First-principles data

When the reaction Hf(NEtMe)4 → HfC12H32N4(H)* (in which the surface's O-H bond parts, with what it took from the surface in brackets; Hf(NEtMe)4 = tetrakis(ethylmethylamido)hafnium) at a full inhibitor layer of (dimethylamino)trimethylsilane (bound by SiMe3(NMe2) + H* → SiC3H9* + C2H7N; 2.5 per nm²), less one molecule per cell, on amorphous HfO2 with 6.7 OH/nm² (10 Pa gas pressure, 1.19 nm² cell) is calculated with transition-state theory on optB88-vdW//r²SCAN+rVV10 (remark: not checked against measurements; a product has no bond to the surface, and might desorb; crowded by its periodic images; one patch of a glass that a learned potential made; the product can fall back, so it assumes a further step that takes 1 s; with estimated vibrations), the log10(net TOF / s⁻¹) at 150 °C, without competing reactions is -4.2, the log10(net TOF / s⁻¹) at 250 °C, without competing reactions is -6.0 and the log10(net TOF / s⁻¹) at 350 °C, without competing reactions is -8.0.